The (10-10) face of 2H-GaSb (7.6 Å thick film) was studied in DFT-PBE, where its ionization potential (IP) equals 4.59 eV. In experiments on GaSb (F-43m), the ionisation energy is 4.8 eV (photoemission threshold).
alpha-Al<sub>2</sub>O<sub>3</sub> in #167 was studied in HSE06@PBE, where its theoretical electronic band gap equals 7.68 eV. In experiments on it, the band gap is 8.7 eV (α, single crystal).
Hydrogen incorporated on the oxygen sublattice (H<sub>O</sub>) (3-fold site) in baddeleyite (ZrO<sub>2</sub>) (1 of 16 replaced) was studied in DFT-PBEsol, where its substitution energy equals 5.47 eV.
Indium incorporated on the cadmium sublattice (In<sub>Cd</sub>) in CdCr<sub>2</sub>Se<sub>4</sub> in #141 (1 of 4 replaced) was studied in DFT (r2SCAN) (remark: doubtful: the moment doesn't fit the electron count, so bands are partly filled on this k-mesh), where its total spin magnetic moment of the cell equals 24.89 μB and its highest spin moment of any atom equals 3.274 μB.
Within EAM (force field), the (11-20) surface of α-Zr in P63/mmc (6.4 Å film) (remark: doubtful: the cell's symmetry or starting geometry may have kept it from a lower structure) is found to have a surface formation energy of 1.91 J/m^2. As measured, Zr (α (hcp), P63/mmc) has a mean surface energy of 1.9 J/m².
Within r2SCAN+rVV10, In<sub>3</sub>GaSe<sub>3</sub>S in #6 is found to have an electron band mass of 0.13 m₀.
Within DFT (LDA), the (0 0 1) face of Ni<sub>3</sub>Sn<sub>4</sub> in #12 (10.2 Å thick film) is found to have a WF of 4.35 eV.
Within PET-OMAD-S (machine-learned potential), the (0 1 0) face of GeSi<sub>2</sub>N<sub>4</sub> in #11 (6.0 Å thick film) is found to have a surface formation energy of 2.47 J/m^2.
Within HSE06@PBE, Mg<sub>3</sub>SeTe<sub>2</sub> in #186 is found to have a theoretical smallest valence-to-conduction band gap at the same k-point of 2.635 eV.
The (11-20) face of HfWCN in #156 (7.4 Å thick film) was studied in PET-OMAD-S (machine-learned potential), where its surface formation energy equals 2.90 J/m^2.
Within DFT (r2SCAN), LuB<sub>2</sub>C<sub>2</sub> in #127 is found to have a C<sub>33</sub> of 247.1 GPa, a C<sub>44</sub> of 88.71 GPa, a Poisson's ratio (Voigt–Reuss–Hill average) of 0.224, a longitudinal wave velocity of the polycrystalline aggregate of 6.958 km/s, a transverse sound velocity v<sub>t</sub> of the polycrystalline aggregate of 4.149 km/s and a Debye characteristic temperature from elastic data of 641.4 K.
Within DFT-PBEsol, the (0 0 1) face of Fe<sub>2</sub>As in #129 (11.6 Å thick film) is found to have a WF of 3.96 eV.
Within DFT-PBEsol, the (11-20) surface of InAlN2 in P3m1 (5.0 Å film) is found to have a surface formation energy of 1.68 J/m^2.
Hf<sub>6</sub>CN<sub>5</sub> in #12 was studied in DFT (LDA), where its DOS near E<sub>F</sub> (about ±0.4 eV) equals 0.264 states/eV per atom.
The (11-20) face of ferroelectric LiNbO<sub>3</sub> (7.6 Å thick film) was studied in DFT (LDA), where its mean nearest-neighbour distance equals 1.871 Å, its separation of the film's two opposite outermost atomic planes equals 7.733 Å and its minimum nearest-neighbour distance equals 1.757 Å.
Ag<sub>10</sub>SbPS<sub>8</sub> in #8 was studied in DFT (LDA), where its m<sub>h</sub>* (harmonic average over directions) equals 0.850 m₀.